At the r2SCAN+rVV10 on rescaled r2SCAN geometries level, S trapped at a vacancy of Ti in TiSi in Pnma (remark: not checked against measurements) shows a log10 of the vacancy concentration per host atom required to trap 50% of the S at 100 °C of -42.8, a log10 of the vacancy concentration per host atom required to trap 50% of the S at 400 °C of -24.0 and a log10 of the vacancy concentration per host atom required to trap 50% of the S at 800 °C of -15.2.

At the r2SCAN+rVV10//rev-vdW-DF2 level, Rh(C2H4)Cp adsorbed on Rh(100) (remark: the same calculation in rev-vdW-DF2 missed its lab check; a bond is so stretched that an adsorbate may be little more than its pieces; a pose with a barely broken bond is lower; some starts fell apart, so it may be short-lived) shows a formation energy referenced to solid Rh and gas-phase CH4 and H2 of 5.47 eV.

At the r2SCAN on HSE06 geometries level, substitutional cobalt on the tin site (CoSn) in rutile SnO2 (charge -1, spin 2, about D2h symmetry, nucleus: O with 2 Sn at 2.03 to 2.04 Å and 1 Co at 2.04 Å, 2.04 Å from the atom with the most spin, mean of 4 alike) shows a ¹⁷O quadrupole coupling constant of 5.19 MHz and a local spin population from Voronoi analysis of 0.125 electrons.

At the HISS + transition-state theory with r2SCAN prefactors level, hydrogen interstitial defect in amorphous In-Ga-Zn oxide of metal composition In:Ga:Zn = 1:1:2 (realization no. 8 of the 162-atom cell) (remark: a learned potential made the glass; the activation energy is too high, to judge by measurements) shows a base-10 logarithm of the defect diffusivity in cm²/s at 100 °C in the +1 charge state of -16.8 and a base-10 logarithm of the defect diffusivity in cm²/s at 400 °C in the +1 charge state of -10.0.